Calculated properties

H_i near the interfaces of HfO₂ with a SiO₂ interlayer on Si(001) (1.4 Å inside amorphous SiO₂ from interface 1 between SiO₂ and the upper (001) surface of Si, coordinated by 2 Si (q = +1) or 1 Si (q = -1)) was studied in TASK (remark: one site in one model; its rebonding leaves an atom further out short of a bond; the same calculation in HSE06 missed its lab check), where its Et − Ev (0/-1), Si equals 0.71 eV.